the FeCa2O3Cl(100) surface (space group P4/nmm) (top layer FeCa2O3Cl, then FeCa2O3Cl, from the bulk band edges) was studied in HSE, where its electron affinity equals 1.8 eV.

the IrMnLaGe2(001) surface (space group I-4m2) (top layer La, then Ge) was studied in r²SCAN, where its work function equals 2.4 eV.

Hf hopping between interstitial positions in wurtzite aluminium nitride (q=+4) was studied in HSE (remark: In r2SCAN a form with the displaced host atom further from the guest, or the host further rearranged, lies up to 0.6 eV below the lowest compact form), where its (0 0 1) in-plane migration barrier equals 1.79 eV.

N_O in Lu3B5O12 (space group Pmna) (site 4g at 0.25 0.66 0.25) was studied in r2SCAN with HSE06 band edges (remark: further charges may be stable), where its transition level ε(-/0) measured from the VBM equals 2.04 eV and its transition level ε(-/0) measured down from the CBM equals 5.13 eV.

the IrBa3O7(001) surface (space group P4/mbm) (top layer Ba2O, then 2 O and, on the other side, top layer 2 O, then BaIrO2) was studied in r²SCAN, where its mean surface energy γ equals 0.91 J/m2 and its mean direction-averaged surface stress (tensile positive) equals 0.4 N/m.

V4C3 (space group Cmmm) was studied in r²SCAN, where its shortest V–C bond length equals 2.00 Å.

Within r2SCAN with HSE06 band edges, monoclinic zinc tungsten oxide is found to have a p-type limit of E_F − E_V of 1.57 eV and an E_C − E_F at the n-type dopability limit of 0.00 eV.

Within PBE0, the F_O–Va_O center in bixbyite yttrium sesquioxide (remark: F_O–v_O(-1) has rearranged away from the named sites) is found to have a binding energy of the complex for F_O′ + Va_O^{×} -> (F_O-Va_O)′ (positive if bound) of 0.05 eV.

Within HSE, the ZnCaF4(001) surface (space group I41/a) (top layer 2 F, then CaZn, from the bulk band edges) is found to have an electron affinity of 2.5 eV.

Va_Ca in Ca4AsPO (space group I4mm) (site 4b at 0 0.5 0.17, in the growth that favours it most) was studied in r2SCAN with HSE06 band edges (remark: further charges may be stable), where its formation energy with the Fermi level at midgap equals 0.82 eV.

The N–vacancy pair moving on the O sublattice in zircon-type hafnium(IV) silicate (q=-1) was studied in HSE (remark: At the highest saddle the closed shell isn't the lowest electronic state), where its ΔE_m ([0 1 0] direction) equals 4.25 eV and its highest transition state energy for dopant hopping equals 4.20 eV.

Mg_La in AlScLa2O6 (space group P21/c) was studied in r2SCAN with HSE06 band edges, where its full width at half maximum of the emission band at 300 K for electron capture at charge 0 equals 0.70 eV.

Va_Sr in ordered Sr0.5Ca0.5F2 (space group R-3m) was studied in r2SCAN with HSE06 band edges (remark: further charges may be stable), where its full width at half maximum of the emission band at 300 K for electron capture at charge -1 equals 1.14 eV.

Within HSE, the Ag_Zn–Va_Zn center in wurtzite zinc monoxide (space group P63mc) (remark: another spin is within 0.1 eV) is found to have a total magnetic moment in charge state +1 of 2 μB.

Within r2SCAN with HSE06 band edges, V on Nb's site in InNbO4 (space group P2/c) is found to have an unpaired-electron count n_unp at a net charge of +4 of 0.00, an unpaired-electron count n_unp at a net charge of +3 of 1, an unpaired-electron count n_unp at a net charge of +2 of 0.00, an unpaired-electron count n_unp at a net charge of 0 of 0.00, an unpaired-electron count n_unp at a net charge of -1 of 1 and an unpaired-electron count n_unp at a net charge of -2 of 2.

Ni_Ga in Ga4BaO7 (space group Pmn21) (site 4b at 0.25 0.19 0.48) was studied in r2SCAN with HSE06 band edges, where its free-to-bound emission linewidth at 300 K (hole capture in charge state -1) equals 0.67 eV.

Within HSE, the Mo2KO2Cl7(010) surface (space group C2/c) (top layer Cl (out of KCl3), then O2Cl2, 2 Mo, 2 Cl, KCl2 (out of KCl3) and KCl3, from the bulk band edges) is found to have an electron affinity of 5.0 eV.

La on Ca's site next to Y on Ca's site in CaF2 (space group Fm-3m) was studied in HSE, where its binding energy of the complex for Fermi level at the host's own trapped hole's level (positive if bound) equals -0.52 eV and its binding energy of the complex for Fermi level in the middle of the gap (positive if bound) equals -0.52 eV.

Within r2SCAN with HSE06 band edges, Al_Mg in corundum-type Ta2Mg4O9 (site 4d at 1/3 2/3 0.31, in the growth that favours it most) (remark: further charges may be stable) is found to have a formation energy with the Fermi level at midgap of -0.79 eV.

the ScY2N3(103) surface (space group Immm) (top layer ScY2N3, then ScY2N3) was studied in r²SCAN, where its surface energy γ equals 1.1 J/m2.

HfSr2O4 (space group I41/acd) was studied in r²SCAN, where its cell volume per atom equals 15 Å³/atom.

Within r²SCAN, the thorium titanate(31-1) surface (space group C2/c) (top layer 2 O, then O) is found to have a surface energy γ of 1.0 J/m2.

Within r2SCAN with HSE06 band edges, N on Se's site in Sr2Sb2O2Se3 (space group C2/m) (site 4i at 0.37 0 0.3, in the growth that favours it most) (remark: By its imaginary polar vibration the perfect crystal would distort at 0 K, and these numbers are for the undistorted form) is found to have a formation energy with the Fermi level at midgap of 2.27 eV.

C on O's site next to a vacancy of O in alpha-quartz SiO2 (space group P3221) was studied in PBE0 (remark: the host may rearrange around C_O–v_O(+4); C_O–v_O(+4) may not be converged), where its binding energy of the complex for C_O^{••} + Va_O^{••} -> (C_O-Va_O)^{••••} (positive if bound) equals -2.19 eV.

the Au2SrSi2(103) surface (space group I4/mmm) (top layer Au, then Si) was studied in r²SCAN, where its tensile surface stress τ averaged over in-plane directions equals 0.2 N/m.

Within r2SCAN+rVV10 with HSE06 band edges, Li_i in divanadium pentoxide (space group C2/m) (remark: further charges may be stable) is found to have a ZPL energy for hole capture by the 0 charge state of 2.67 eV, a relaxation energy for hole capture in charge state 0 of 0.37 eV, a mean phonon energy ħω for hole capture at q = 0 of 80 meV, a Huang–Rhys factor (lower bound) for hole capture in the 0 charge state of 4.6, a classical activation energy for non-radiative capture of a hole by the defect with charge 0 of 3.62 eV and a luminescence band maximum for radiative capture of a hole by the defect with charge 0 of 2.30 eV.

A random alloy of Gd0.25Dy0.75VO3 (space group Pnma) was studied in r2SCAN+U, where its mixing enthalpy ΔH_mix equals -0.5 meV per atom, its solid-solution interaction parameter W equals -0.013 eV per shared site, its total spin magnetisation (Dy-4f moments not included) equals 0.05 Bohr magnetons per atom, its mass density equals 7.66 g/cm3 and its excess volume relative to Vegard's law equals 0.1 %.

Sb_C in β-carborundum was studied in HSE (remark: further charges may be stable), where its transition level ε(0/+) measured down from the CBM equals 0.04 eV.

the SnPdAg2F8(010) surface (space group P-1) (top layer Ag, then F, from the bulk band edges) was studied in r²SCAN, where its ionisation energy equals 6.6 eV.

The Hf_Zr–Va_Zr center in m-zirconium(IV) oxide was studied in r²SCAN (remark: the host may rearrange around Hf_Zr–v_Zr(0); the host may rearrange around Hf_Zr–v_Zr(-1); Hf_Zr–v_Zr can rearrange into a lower defect), where its transition level ε(-/0) measured from the VBM equals 1.12 eV.

ordered In0.5Ga1.5O3 (space group P-1) was studied in r²SCAN, where its formation enthalpy equals -2.0 eV/atom.

Within HSE, interstitial H in Ge2TeSe (space group Pm) is found to have a transition level ε(-/0) measured from the VBM of 0.00 eV and a transition level ε(-/0) measured down from the CBM of 0.20 eV.